DFT results

With PBEsol on HSE06 geometries, we obtain for the (B_C + B_C) complex in 4H-SiC (4H polytype, charge +1, spin 1/2, on the quasi-cubic site of C and the quasi-cubic site of C, about C1 symmetry, nucleus: C with 4 Si at 1.84 to 1.91 Å, 3.12 Å from the atom with the most spin) (remark: probably depends on the cell's size) a carbon-13 contact hyperfine coupling of 2.96 MHz, a ¹³C anisotropic hyperfine parameter b (A∥ = a + 2b) of 4.69 MHz and a N↑ − N↓ in the atom's Voronoi cell of 0.041 electrons.